Simulation summary

1. GeSe2 in the amorphous state, reaction Ge-Se + HF → Ge-F + H-Se of one molecule with one Ge-Se bond, at one 2.4 Å bond picked for a low product, with the attacked Ge bonded to 4 Se, and the leaving Se to 2 Ge at an angle of 79° to the bond: r²SCAN on r²SCAN+rVV10 geometries (remark: barely checked against measurements; a learned potential made the glass; probably about 0.2 eV too low, to judge by coupled cluster on molecules; the highest of 2 saddles) transition-state energy relative to the gas-phase molecule and pristine glass 0.93 eV, reaction barrier measured from the molecule's most stable state beside the bond 1.19 eV